First-principles data

formula  symmetry  theory  result
BaP10  Cmc21  the study of doping limits (r²SCAN, against HSE06's band edges)  n-type dopability limit below the conduction-band minimum (CBM) -0.08 eV
LiPd6Te  I4/mmm  r²SCAN  calculated density 10.48 g/cm^3; energy above the lowest-energy combination of other phases 14 meV/atom; cohesion energy 3.86 eV atom⁻¹; Fermi-level density of states 0.53 per eV per atom